DFT results

1. gas-phase reaction HCHO → CO + H2: PBE0-D3(BJ) (remark: not checked against measurements) enthalpy of reaction at 298 K 31.3 kJ mol⁻¹, ΔS at 298 K and 1 bar 109 J/(mol K)
2. gaseous GaF3(NHMe2), name: (dimethylamine)trifluorogallium: ωB97X-D3(BJ) Ga Hirshfeld charge 0.59 e, q_Hirshfeld per F atom -0.33 e, Hirshfeld charge on the dimethylamine ligand 0.39 e
3. gas-phase dissociative electron attachment e⁻ + SnMeCl → SnCl⁻ + CH3: r2SCAN-D4//ωB97X-D3(BJ) (remark: not checked against measurements) thermochemical threshold at 0 K 0.73 eV
4. acidic Si–O hydrolysis (cluster: Si(OH)F2-OSiH3, model for: SiO2, etchant: aq. H3O⁺), 3 extra explicit H2O, [etchant] = 1 M, associative pathway: DLPNO-CCSD(T)/CBS//B3LYP-D4 plus ωB97M-V/SMD solvation (remark: this method missed its lab check; the change with temperature is unreliable; probably too high, as the hydronium must stay beside the bond) log10 of the Eyring rate constant per bond (s⁻¹) at 80 °C and 1 M etchant -1.1, log10 of the Eyring rate constant per bond (s⁻¹) at 160 °C and 1 M etchant -0.5
5. gas-phase reaction Pt(CH3)2(cod) → Pt(CH3)2 + cod, cod: 1,5-cyclooctadiene: RPBE//PBE0-D3(BJ) (remark: not checked against measurements) enthalpy of reaction at 298 K 143.1 kJ mol⁻¹
6. TaPd2 (space group Immm): r2SCAN meta-GGA (remark: not checked against measurements) S_F, summed over both spins 32.0 Å⁻², average Fermi velocity 6.02 ×10⁵ m/s, DOS at E_F 0.577 states/(eV atom)
7. isolated neutral Ca–Cd atom pair, classical trajectories on the repulsive branch of the lowest potential curve found, at the stated c.m. energy: scalar-relativistic MP2 (remark: not checked against measurements) diffusion cross-section Q⁽¹⁾ at E = 100 eV 4.35 Å², diffusion cross-section Q⁽¹⁾ at E = 300 eV 2.58 Å², diffusion cross-section Q⁽¹⁾ at E = 1000 eV 1.38 Å², diffusion cross-section Q⁽¹⁾ at E = 3000 eV 0.693 Å²
8. bare (110)-oriented molybdenum surface, C atom (in CH3OS; bonded to 3 H and S) of reacted MeSO3H (split into CH3OS (on Mo), O (on Mo) and OH (on Mo)), adsorbed at a surface density of 0.89 × 10¹⁴ per cm²: r2SCAN ΔSCF on r2SCAN+rVV10 geometries (remark: its lab check passed, but had no case like this; other products may be lower) BE(C 1s) relative to the Fermi edge with single-line experimental calibration 285.00 eV